Calculated properties

RPBE//r2SCAN+rVV10 run on clean Ru(0001) surface, full inhibitor layer of HCOOH (bound by HCOOH → CHO2* + ½ H2), 1.57 nm² slab cell, inhibitor loading 7.6 molecules/nm² (remark: r2SCAN+rVV10 missed its lab check on layers' densities and losses) finished: reaction energy per molecule, averaged over the layer = -0.34 eV, energy change on re-adsorption of the most loosely bound inhibitor molecule = 0.49 eV
rev-vdW-DF2//r2SCAN+rVV10 run on initially bare α-Al2O3(0001), after replacing 0.7 O per nm² by 2 F each, 1.37 nm² cell finished: vacuum level offset between the modified and unmodified surfaces (modified minus unmodified), referenced to the bulk-like region of the slab = 0.54 eV
r2SCAN on r2SCAN+rVV10 geometries run on non-crystalline Si4O5N2, one Ar atom, at the migration bottleneck of one glass model, inside a ring with 8 Si, 4 N and 4 O members, centred 1.83 Å from the nearest atom before gas insertion, tightest contact 2.45 Å from guest Ar to host O (remark: not checked against measurements; a learned potential made the glass) finished: permeation barrier (highest point on the lowest-barrier path through the glass, relative to the free gas) = 3.23 eV, E_TS − E_min for diffusion (TS: highest point of the easiest path through the glass, min: lowest-energy site) = 2.99 eV
CCSD(T)//PBE0-D3(BJ) run on gas-phase reaction Al(C2H5)Cl2 → AlCl2 + C2H5 (remark: not checked against measurements) finished: 298 K enthalpy of reaction = 327.1 kJ mol⁻¹